loss of one H atom from adsorbed CH3CH2I to the Ru(0001) surface, leaving CH3CHI* and H*, at a CH3 precoverage of 5.9 per nm², supercell area of 1.02 nm² / optB88-vdW//rev-vdW-DF2 (remark: the same calculation in rev-vdW-DF2 missed its lab check on clean surfaces' barriers; an adsorbed state may be short-lived; the barrier may be too high, as the path starts above the reactants' lowest state) / Ea,rev (from separately adsorbed products) 0.81 eV
B2Ti (#191), Mg interstitial / optB86b-vdW on r2SCAN geometries (remark: not checked against measurements; may not be converged with the cell's size; it pushes an atom of B off its site) / E_sol(Mg) vs. bulk Mg 11.54 eV
hexagonal La2O3 (#164), substitutional Y on the La site paired with substitutional Al on the La site, charge -1, spin 1/2, about Cs symmetry, nucleus: O with 1 Y at 2.20 Å and 3 La at 2.34 to 2.43 Å, 2.2 Å from the atom with the most spin, mean of 2 alike / r2SCAN on HSE06 geometries (remark: in a test radical the isotropic part was over 25% off the all-electron value) / isotropic ¹⁷O HFCC -5.61 MHz / anisotropic ¹⁷O hyperfine coupling constant b (A∥ = a + 2b) -4.41 MHz
amorphous InZnO_x (In/Zn = 1/3), O atom (bonded to 2 In and 2 Zn at 1.95 to 2.21 Å), pristine structure from quench run 5 / HSE06 on r2SCAN geometries (remark: such values missed their lab check; a learned potential made the glass) / electric quadrupole coupling constant C_Q of the O-17 nucleus 2.49 MHz
wurtzite AlN, substitutional As on the Al site, spin magnetic moments of 0 and 1 μB in charge states 0 and -1, respectively / DFT-r2SCAN (remark: one charge is never the lowest (negative U); the carrier changes its orbital on the way; such barriers missed their lab check, and real ones can be far lower) / Marcus activation energy for electron capture by the defect in charge state 0 0.05 eV / Marcus barrier for hole capture in charge state -1 1.06 eV
intermediate in the aqueous oxidation of the Si-H bond of Si-H on the dimer of a nine-atom cage cut from Si(100) and capped with H (a cluster model of silicon) by H2O2 with NH3, 3 further explicit waters, etchant at 1 mol/L, its parts already together, multistep oxidation; at this point: adduct / B3LYP-D4/C-PCM / d(Si–H) for the bond to the leaving group 1.495 angstrom / Si–O bond distance (new bond) 1.939 angstrom / angle between the newly bound group and the leaving group at the reaction center 88 deg
pristine anatase TiO2(101), ordered monolayer of the phosphonic acid C11H26NO3P (R-PO(OH)2 → RPO3H* + H*, R = 11-aminoundecyl, H* on a surface anion) / r2SCAN+rVV10 on rev-vdW-DF2 geometries (remark: this kind of calculation missed its lab check; at one density or more, protons moved, so the layer isn't quite the equation's product) / packing density with the lowest energy per molecule among 2.58, 3.45 and 5.17 2.58 molecules/nm²
wurtzite GaN (P63mc), F on N's site next to Sc on Ga's site, in its lowest form at each charge / DD-r2SCAN (remark: not checked against measurements) / transition level ε(+2/0) measured from the VBM 2.81 eV / shift per unit pressure of the (+2/0) defect level measured from the valence band edge, ET − EV -4 meV/GPa / pressure derivative of the (+2/0) level depth below the conduction-band minimum 41 meV/GPa
amorphous In-Ga-Zn oxide (In:Ga:Zn = 3:2:1), In atom (bonded to 5 O; 3.93 Å from the defect) at an O vacancy (charge 0; the missing O was bonded to 3 In and 1 Ga; nearest metals Ga at 1.6 Å, In at 2.0 Å, In at 2.6 Å, In at 2.6 Å and In at 3.6 Å) / DFT-r2SCAN (remark: not checked against measurements; a learned potential made the glass; with the core hole its sign may differ) / In 1s XPS binding energy shift (initial-state approximation) referenced to the mean of all In sites in the defect-free film 0.84 eV / defect-induced initial-state shift in the In 1s binding energy of the same atom 0.01 eV
Si-B bond cleavage of the [SiF3-BH3]⁻ cluster (model of Si:B) by HF2⁻ (aq), with 3 extra explicit water molecules and 1 M etchant, via an associative route / ωB97M-V/C-PCM//B3LYP-D4 (remark: this method missed its lab check; continuum solvation is poor at so high a charge) / product-complex free energy at 25 °C, referenced to the free reactants -85.6 kJ/mol
O vacancy near the interface of amorphous Al2O3 on cubic bixbyite In2O3(001), at a depth of 4.1 Å in amorphous Al2O3 from interface 2, 3-fold coordinated by Al / DFT-HSE06 (remark: one site in one model; one charge is only metastable; a nearby site is lower; a lower state of another sort isn't counted; not converged with the cell's size; a lower structure may be missing; this method missed its lab check; includes rebonding) / vertical level above valence band of bixbyite In2O3 (charge +1 to +2) 2.01 eV / reorganisation energy released in charge state +2 after vertical charge transition from +1 2.76 eV / total mass-weighted displacement, +2/+1 8.3 amu^½ Å
a shorted capacitor of polar (Pca21) Hf0.5Zr0.5O2 (001) between Ti-ended TiN(111) electrodes, 8 cation planes thick, ordered alloy, rock-salt TiN strained to fit the film, abrupt single-domain model, polarization counted from cubic fluorite, with Ta in place of all the outermost cations and 1/2 O added for each outermost cation at its top interface, polarized toward the top interface, at the interface that the polarization points away from / r2SCAN+rVV10 (remark: not checked against measurements) / areal density of O(film)–Ti(electrode) contacts 22.7 per nm² / smallest interatomic separation between film-side O and electrode-side Ti 2.07 angstrom / mean contact distance d(O_film–Ti_electrode) 2.16 angstrom / areal density of Zr(film)–Ti(electrode) contacts 12.6 per nm² / smallest interatomic separation between film-side Zr and electrode-side Ti 2.91 angstrom / mean contact distance d(Zr_film–Ti_electrode) 3.42 angstrom
AlNi (#221), randomly distributed substitutional Zn on Al sites, concentration 12% on the aluminum sublattice, 6.1 per 100 sites overall, frozen ions, orientationally averaged / PBEsol + Kubo-Greenwood / ρ0 2.5 uOhm cm / ratio of residual resistivity ρ0 to defect content 0.41 μΩ cm per % of sites
zinc-blende GaP, substitutional Ba on the Ga site / DFT-r2SCAN / Q_Bader(Ba), q = +1 1.30 e / Q_Bader(Ba), q = 0 1.25 e / Q_Bader(Ba), q = -1 1.24 e
amorphous mixed oxide of indium, gallium and zinc in the atomic proportions 2:1:1, In atom (bonded to 5 O at 2.10 to 2.18 Å), pristine structure from quench run 8 / DFT-r2SCAN (remark: such values missed their lab check, which had only other elements; a learned potential made the glass) / ¹¹⁵In quadrupolar coupling constant C_Q 223 MHz / EFG tensor asymmetry 0.71
Al4Sb3As (P-43m), interstitial Ru, an ordered alloy / DD-RSH-CAM (remark: a lower state may be missing; spin-orbit coupling matters here, and is left out; less sure for a partly filled d or f shell; a charge may not be stable; this method missed its lab check) / transition level ε(+2/+1) measured from the VBM 0.19 eV / transition level ε(+2/+1) measured down from the CBM 1.28 eV
perovskite-type BaZrO3 incorporating 1 Y on the Zr sublattice and 1 H in the interstices per 8 formula units, most stable of the configurations tested, unstressed, P1 space group / DFT-PBEsol (remark: not checked against measurements) / min. optical phonon freq. at Γ (41 atoms/cell, no NAC) 45 cm^-1 / max. optical phonon freq. at Γ (41-atom cell, no NAC) 3168 cm^-1
α-quartz SiO2(10-10) with 7.6 vicinal ≡Si-OH per nm², C atom (bonded to 3 H and Al; C-Al 1.98 Å; one of 2 alike) of intact adsorbed AlMe3, surface coverage 0.76 nm⁻² / HSE06 ΔSCF on r2SCAN+rVV10 geometries (remark: its lab check passed, but had no case like this) / C 1s binding energy (referenced to the vacuum level of the adsorbate-free surface, calibrated to one measured line) 288.78 eV
amorphous InGaO_x (In/Ga = 1/2), O atom (neighbours Ga at 1.86 Å (which has 5 O), In at 2.01 Å (5 O), In at 2.21 Å (5 O)), undefected host, quenched structure no. 2, broadening width 1 eV, energies corrected to reproduce the experimental peak in ZnO / r2SCAN with a full core hole (remark: not checked against measurements; a learned potential made the glass) / O K-edge absorption cross section at the 1st of 4 peaks 0.68 Mb / peak absorption cross section at the oxygen K edge (2nd peak out of 4) 1.06 Mb / O K-edge NEXAFS cross section at the 3rd of 4 maxima 0.71 Mb / absolute height of the 4th of 4 oxygen K-edge XAS peaks 0.60 Mb
a shorted capacitor of wurtzite Ga0.67Sc0.33N (0001) between Al-ended RuAl(001) electrodes, 8 cation planes thick, ordered alloy with zigzag chains of the rarer cation, CsCl-type RuAl strained to fit the film, abrupt single-domain model / LDA on r2SCAN+rVV10 geometries (remark: the same calculation in r2SCAN+rVV10 missed its lab check; includes any change in the interface's bonding) / n-type Schottky barrier for P away from the electrode relative to P toward it 0.16 eV
isolated Zn adatom on Re(0001) / r2SCAN+rVV10 (remark: this method missed its lab check on metal adatoms) / adatom adsorption energy, E_ads = E(slab+atom) − E(slab) − E(atom) -2.024 eV
homogeneous gas-phase protolytic reaction between MoO2(CH3O)Cl and CH3OH producing MoO2(CH3O)2 and HCl / PW6B95-D3(BJ)//ωB97X-D3(BJ) (remark: the same calculation in ωB97M-V missed its lab check on transition metals' reaction enthalpies) / enthalpy of reaction at 298 K 17.7 kJ/mol
interstitial H in amorphous Sn-Zn oxide (Sn:Zn = 2:1), mean over sites / HISS (remark: a learned potential made the glass; not checked against measurements; some of its traps are shallow in r2SCAN, and may ionise in a larger cell) / transition level ε(+1/-1) measured down from the CBM -0.39 eV / +1/-1 defect level depth below the conduction band edge (positive = below EC), after any hop to a lower-energy site in each charge state -0.45 eV
BH3* → BH2* + H* on Ir(211) at an hfac precoverage of 1.6 nm⁻², 1.82 nm² cell, hfac: hexafluoroacetylacetonate / rev-vdW-DF2 (remark: this method missed its lab check on clean surfaces' barriers; no saddle, as the path falls straight to the products; a reactant or product has no intact minimum; further bonds break past the saddle) / maximum energy along the proposed reaction path, relative to the gas-phase reactant -2.77 eV